## Cs12RhIr3F28 (#71)
DFT-r2SCAN results
calculated density: 5.16 g/cm3
energy above the convex hull of competing phases: -1 meV/atom
energy of cohesion: 3.88 eV/atom

## Sc3GeN2 (P63/mmc)
DFT-r2SCAN results
calculated density: 4.66 g/cm3
energy above the convex hull of competing phases: 47 meV/atom
energy of cohesion: 5.96 eV/atom
DOS at the Fermi level: 0.18 per eV per atom

## KBiCu2S3 (P-1)
r²SCAN+rVV10 results
calculated density: 5.13 g/cm3
energy above the convex hull of competing phases: 43 meV/atom
energy of cohesion: 3.58 eV/atom

## zirconium(IV) nitride (Zr3N4) (#12)
DFT-r2SCAN results
calculated density: 6.36 g/cm3
energy of cohesion: 6.94 eV/atom
lab value: Zr3N4 (cubic (c-Zr3N4), I-43d): density 7.15 g/cm³

## FeCoP (Pnma)
DFT-r2SCAN results
calculated density: 7.50 g/cm3
energy above the convex hull of competing phases: -30 meV/atom
energy of cohesion: 4.69 eV/atom
DOS at the Fermi level: 0.25 per eV per atom

## Pr6GeN4 (#63)
DFT-r2SCAN results
calculated density: 7.09 g/cm3
energy above the convex hull of competing phases: 11 meV/atom
DOS at the Fermi level: 0.31 per eV per atom

## CuHg2AlTe4 (#31)
r²SCAN+rVV10 results
calculated density: 6.80 g/cm3
energy above the convex hull of competing phases: 7 meV/atom
energy of cohesion: 2.69 eV/atom

## LaSc15In32O72 (#143)
DFT-r2SCAN results
calculated density: 6.24 g/cm3
energy above the convex hull of competing phases: 50 meV/atom
energy of cohesion: 5.35 eV/atom

## ErCoGa (#62)
DFT-r2SCAN results
calculated density: 9.36 g/cm3
energy above the convex hull of competing phases: 13 meV/atom
DOS at the Fermi level: 0.61 per eV per atom

## FeNi5Al2 (#65)
DFT-r2SCAN results
calculated density: 7.47 g/cm3
energy above the convex hull of competing phases: 19 meV/atom
energy of cohesion: 4.77 eV/atom
DOS at the Fermi level: 0.43 per eV per atom

## NaEu2Zn (P4/mmm)
r²SCAN+rVV10 results
calculated density: 5.01 g/cm3
energy above the convex hull of competing phases: 41 meV/atom
energy of cohesion: 2.01 eV/atom
DOS at the Fermi level: 0.73 per eV per atom

## CuCdAlTe3 (#8)
r²SCAN+rVV10 results
calculated density: 5.52 g/cm3
energy above the convex hull of competing phases: 16 meV/atom
energy of cohesion: 3.21 eV/atom

## Gd3MgN (#221)
r²SCAN+rVV10 results
calculated density: 7.15 g/cm3
energy above the convex hull of competing phases: 14 meV/atom
energy of cohesion: 4.66 eV/atom
DOS at the Fermi level: 0.71 per eV per atom

## SbTe (#164)
r²SCAN+D4 results
calculated density: 6.34 g/cm3
DOS at the Fermi level: 0.017 per eV per atom

## Mn5Os3 (#38), spin polarisation off
DFT-r2SCAN results
calculated density: 14.78 g/cm3
energy of cohesion: 4.77 eV/atom
DOS at the Fermi level: 0.999 per eV per atom

## CuCd2BSe4 (#82)
r²SCAN+rVV10 results
calculated density: 5.83 g/cm3
energy above the convex hull of competing phases: 49 meV/atom
energy of cohesion: 3.40 eV/atom

## Mg5Te4S (I-4)
r²SCAN+rVV10 results
calculated density: 3.57 g/cm3
energy above the convex hull of competing phases: 28 meV/atom
energy of cohesion: 3.35 eV/atom

## Ni2In-type dicobalt germanide
DFT-r2SCAN results
calculated density: 9.16 g/cm3
energy above the convex hull of competing phases: 138 meV/atom
energy of cohesion: 4.38 eV/atom
DOS at the Fermi level: 0.62 per eV per atom
lab value: density 8.91 g/cm³ (hexagonal, theoretical)

## Ba2Zr2O5 (#123)
DFT-r2SCAN results
calculated density: 6.07 g/cm3
energy above the convex hull of competing phases: 96 meV/atom
energy of cohesion: 6.52 eV/atom
DOS at the Fermi level: 0.06 per eV per atom

## HfXe15N16H16O48F32 (#8)
r²SCAN+D4 results
calculated density: 3.34 g/cm3
energy above the convex hull of competing phases: 154 meV/atom

## MgPd2Ag (#139)
DFT-PBEsol results
calculated density: 9.26 g/cm3
energy above the convex hull of competing phases: -11 meV/atom
DOS at the Fermi level: 0.29 per eV per atom

## Zr3GaN (Cmcm)
DFT-r2SCAN results
calculated density: 6.92 g/cm3
energy above the convex hull of competing phases: -61 meV/atom
energy of cohesion: 6.12 eV/atom
DOS at the Fermi level: 0.52 per eV per atom

## ZrAsSe (#71)
r²SCANh results
calculated density: 6.61 g/cm3
energy above the convex hull of competing phases: -7 meV/atom

## SrGeTeO6 (#149)
r²SCAN+rVV10 results
calculated density: 5.30 g/cm3
energy of cohesion: 4.87 eV/atom

## AsSeS (#12)
DFT-r2SCAN results
calculated density: 4.34 g/cm3
energy above the convex hull of competing phases: 120 meV/atom
energy of cohesion: 2.79 eV/atom

## Ti2WIn (#225)
r²SCAN+rVV10 results
calculated density: 9.66 g/cm3
energy above the convex hull of competing phases: 104 meV/atom
energy of cohesion: 5.34 eV/atom
DOS at the Fermi level: 0.70 per eV per atom

## Bi2Se (#164)
r²SCAN+rVV10 results
calculated density: 8.87 g/cm3
energy above the convex hull of competing phases: 58 meV/atom
energy of cohesion: 2.78 eV/atom
DOS at the Fermi level: 0.47 per eV per atom

## vanadium monoxide (VO) (#59)
r²SCAN+U results
calculated density: 5.55 g/cm3
energy above the convex hull of competing phases: -2 meV/atom
lab value: VO (cubic, defect NaCl type, Fm-3m): density 5.76 g/cm³

## Hf4N3 (#160)
DFT-r2SCAN results
calculated density: 13.57 g/cm3
energy above the convex hull of competing phases: 53 meV/atom
energy of cohesion: 7.39 eV/atom
DOS at the Fermi level: 0.38 per eV per atom

## Ta5W11 (#6)
r²SCAN+rVV10 results
calculated density: 18.65 g/cm3
energy above the convex hull of competing phases: 25 meV/atom
energy of cohesion: 8.47 eV/atom
DOS at the Fermi level: 0.37 per eV per atom

## Ti4RuHg (#123)
DFT-PBEsol results
calculated density: 8.40 g/cm3
energy above the convex hull of competing phases: 46 meV/atom
DOS at the Fermi level: 0.71 per eV per atom

## Ag2MgSiTe4 (#82)
DFT-r2SCAN results
calculated density: 5.17 g/cm3
energy above the convex hull of competing phases: 6 meV/atom
energy of cohesion: 2.99 eV/atom